First-principles data

- NiGaF$_{6}$ (10$\bar{1}$0) [R$\bar{3}$, rhombohedral], 7.1 Å film: BEEF-vdW maximum atom-resolved spin moment 2.008 μ_B
- CaHfGeO$_{5}$ [C2/c, monoclinic]: DFT-r2SCAN a-axis lattice constant 6.829 Å, length of lattice vector b 9.104 Å, c-axis length 7.440 Å
- La$_{6}$Rh$_{2}$CoAu [R3, rhombohedral], $\mathrm{Pt_{Rh}}$ center (next to 1 Au and 6 La), 1 in 8: DFT-r2SCAN N(E) within ~0.4 eV of E$_{F}$ 0.830 states/eV per atom
- MoNi2 [P6/mmm], (11-20) surface, 10.1 Å film: DFT-HSE06 (remark: doubtful: it includes the strain energy of another functional's geometry) surface energy γ 2.84 J/m^2
- Sc$_{8}$PdCu$_{2}$ [C2/m, monoclinic], neutral $\mathrm{V_{Cu}}$ center, 33-atom cell: DFT-HSE06 N(E) within ~0.4 eV of E$_{F}$ 0.661 states/eV per atom
- Ti$_{2}$GaN [P6$_{3}$/mmc, hexagonal], $\mathrm{W_{Ti}}$ center, 1 in 16: DFT-PBEsol substitution energy E$_{sub}$ 2.20 eV
- La$_{8}$Ge$_{5}$Te [I$\bar{4}$, tetragonal], $\mathrm{Pb_{Ge}}$ center (site 1 of 2), 1 in 10: revTPSS N(E) within ~0.4 eV of E$_{F}$ 0.734 states/eV per atom
- YNi$_{2}$SiP (100) [I4mm, tetragonal], 7.7 Å film: vdW-DF-cx surface energy γ 2.19 J/m^2
- BaVAsO6 [P312], (11-20) surface, 5.0 Å film: HISS ionization potential 9.58 eV
- Ca$_{2}$Cu$_{3}$InGa$_{4}$ [P$\bar{4}$m2, tetragonal], $\mathrm{Ge_{In}}$ center, 1 in 4: r2SCAN+rVV10 N(E) within ~0.4 eV of E$_{F}$ 0.351 states/eV per atom
- Rh$_{4}$CuAl$_{5}$ [P4/mmm, tetragonal]: DFT-PBEsol atomic volume 13.1 Å3/atom
- Fe3GaSi2 [P6/mmm], Co substituting for Fe, 5.56% Co: DFT-HSE06 N(E) within ~0.4 eV of E$_{F}$ 0.231 states/eV per atom, spin polarization P close to the Fermi level -26.72 %, net spin magnetic moment per cell 36.26 μ_B, maximum atom-resolved spin moment 2.419 μ_B
- Ru$_{2}$CoAl$_{3}$ [I4/mmm, tetragonal]: DFT-PBEsol N(E) within ~0.4 eV of E$_{F}$ 0.714 states/eV per atom, isotropic shear modulus μ (Hill approximation) 118.4 GPa, polycrystalline Young's modulus (Hill) 298.9 GPa, second-order elastic constant C$_{11}$ 377.1 GPa, second-order elastic constant C$_{12}$ 106.8 GPa, second-order elastic constant C$_{13}$ 142.8 GPa
- ordered Ge$_{0.875}$Si$_{0.125}$ [Pm, monoclinic], neutral $\mathrm{V_{Si}}$ center (site 1 of 2), 32-atom cell, Si-rich: DFT-PBEsol (remark: doubtful) energy of formation 2.04 eV
- Cd$_{3}$SeTe$_{2}$ (010) [Cc, monoclinic], 13.5 Å film: HISS electron affinity χ 3.90 eV
- Ag4Cu, (001) film, about 11 Å thick ({103} on the underlying tetragonal axes), with Zn for the outermost Ag: DFT-r2SCAN WF 4.15 eV
- Zr$_{5}$MoRh$_{4}$ (110) [P4/mmm, tetragonal], 4.7 Å film: r2SCAN+SOC (remark: doubtful) N(E) within ~0.2 eV of E$_{F}$ 0.894 states/eV per atom
- Ag$_{12}$Zn$_{3}$Ga [P4/mmm, tetragonal], neutral $\mathrm{Zn_{Ag}}$ center (site 3 of 5), 32-atom cell: optPBE-vdW N(E) within ~0.4 eV of E$_{F}$ 0.299 states/eV per atom
- ordered Sn$_{0.25}$Ge$_{0.625}$Si$_{0.125}$ [Pmm2, orthorhombic], $\mathrm{As_{Si}}$ center, 1 in 4: DFT-r2SCAN a-axis lattice constant 4.180 Å, length of lattice vector b 4.169 Å, c-axis length 11.79 Å, ⟨d$_{NN}$⟩ (dopant site, 4-fold coordination) 2.623 Å, lattice volume change on a per-atom basis 1.262 %
- Chevrel-phase SrMo$_{6}$Se$_{8}$, $\mathrm{Te_{Se}}$ center (3-fold site), 1 in 16: optB88-vdW N(E) within ~0.4 eV of E$_{F}$ 0.385 states/eV per atom
- ZrSiO$_{4}$ (zirconium orthosilicate) [I4$_{1}$/amd, tetragonal], $\mathrm{Se_{O}}$ center, 1 in 32: MS0 (remark: doubtful: it includes the strain energy of another functional's geometry) substitution energy E$_{sub}$ 7.03 eV
- Fe2PdNi6 [C2/m]: DFT-PBEsol minimum interatomic distance 2.421 Å
- CoMgIn3 [Pm-3m]: rVV10 atomic volume 25.3 Å3/atom
- Cs2Tl3Cl5 [C2/m], (100) surface, 6.7 Å film: DFT-PBEsol ionization potential 5.18 eV